DFT results

CS3Sc8Te3 (space group No. 166) / HSE06 hybrid DFT / theoretical band gap including spin-orbit coupling 0.00 eV
ordered Ba0.5Ca0.5TiO3 (space group No. 38) / r²SCAN shifted to the HSE06 gap / real part of the refractive index for E ∥ a at 589 nm 2.19 / refractive index n_b at 589 nm 2.19 / real part of the refractive index for E ∥ c at 589 nm 2.15
Al4CdPd5 (space group No. 123) / r2SCAN meta-GGA / resistivity–mean free path product along the worst axis 11.4 ×10⁻¹⁶ Ω m²
Ag6Mo10O33 (space group P-1) / r²SCAN shifted to the HSE06 gap / E_onset (direct absorption, α = 1/μm) 3.22 eV / theoretical E_onset − E_g 0.10 eV / E_onset (direct absorption, α = 10/μm) 3.70 eV / absorption coefficient at 589 nm from direct transitions 0.00 per μm / ideal PCE at 0.5 μm absorber thickness (direct transitions only) 2.5 %